First-principles data

At the DFT (r2SCAN) level, Mn5Ni8Sn3 (R-3m) shows a magnetic moment of 1.43 μB/atom.
At the PBEsol+DMFT at 600 K with a fixed double counting level, Fe3Sn2Ge3 (P-1) shows a magnetic ions' share of the states at the poorer edge of the gap by DMFT, taken as 0 if there is no gap or a wide band sets it of 0.00 % and a mean lasting moment of the Fe atoms by DMFT of 1.39 μB.
According to hybrid DFT (HSE06), Al3FeO8Sr2 (P2_1) has a computed band gap of 4.81 eV.
At the DFT (r2SCAN) level, CaO12Si4Sr3 (C2) shows a computed band gap of 5.15 eV.
According to r²SCAN disordered spins, Al4CoFe3 (P4/mmm) (transition: Néel) has a mean-field Néel temperature from disordered spins of 664 K.
When Ag (Fm-3m) is measured, the shear modulus is 30.3 GPa (fcc) and the Young's modulus is 79 GPa (polycrystal, 291 K, worked, static or longitudinal vibrations). According to DFT (r2SCAN), Ag (Fm-3m) has a shear modulus of 29.3 GPa and a Young's modulus of 80.3 GPa.
According to r²SCAN+rVV10, RuSbTa (F-43m) has a volume of 19.3 Å³/atom.
At the G₀W₀@r²SCAN, before the exciton level, BeAl2SiN4 (I-42m) shows a computed band gap by G0W0, before the exciton of 5.51 eV.
According to DFT (r2SCAN), the (01-11) surface of Sc3Cu2Ga (P-3m1) has a surface energy of 1.45 J/m2.
According to r²SCAN+rVV10, AgBaLaS3 (Pnma) has a computed band gap of 2.14 eV.
At the hybrid DFT (HSE06) level, sodium ditungstate (Cmc2_1) shows a computed band gap of 3.59 eV.
At the DFT (r2SCAN) level, anti-Ruddlesden–Popper Bi2Ca4O shows a density of 5.33 g/cm³, an energy above competing phases of -59 meV/atom and a cohesive energy of 3.98 eV/atom.
At the DFT (r2SCAN) level, MgP2 (Pna21) shows a computed band gap of 1.55 eV.
At the DFT (r2SCAN) level, Cr8MnSe16Zn3 (R3m) shows a computed band gap of 0.79 eV.
At the DFT (r2SCAN) level, Cu2SSe2Tl (Cmc2_1) shows a volume of 22.5 Å³/atom.
According to PBEsol+DMFT at 600 K with a fixed double counting, C7Nb10 (C2/m) has a magnetic ions' share of the states at the poorer edge of the gap by DMFT, taken as 0 if there is no gap or a wide band sets it of 0.00 %.
At the r²SCAN+U level, σ-Ni2P2O7 (P21/c) shows a magnetic moment of 0.00 μB/atom.
According to DFT (r2SCAN), Be3Co (Fm-3m) has a volume of 8.2 Å³/atom.
At the HSE06 with spin-orbit coupling level, BaP2Pd3 (C2/m) shows a narrowing of HSE06's band gap by spin-orbit coupling of 0.00 eV.
According to r²SCAN+rVV10, N6ScY5 (C2/m) has a volume of 14.0 Å³/atom.
In the lab, CaSO4·2H2O (C2/c) shows a bulk modulus of 42.5 GPa (gypsum, single crystal, 298 K, adiabatic). At the r²SCAN+rVV10 level, CaSO4·2H2O (C2/c) shows a bulk modulus of 51 GPa.
According to DFT (r2SCAN), inverse Heusler Mn2RuSi (F-43m) has a largest atomic moment of 3.28 μB, a magnetisation of 0.48 T and a size of the spin polarisation at Fermi level of 100 %.
At the hybrid DFT (HSE06) level, InSe3Si (P-31m) shows a computed band gap of 1.94 eV.
At the G₀W₀@r²SCAN, before the exciton level, rubidium indium molybdate (P-3m1) shows a computed band gap by G0W0, before the exciton of 6.94 eV.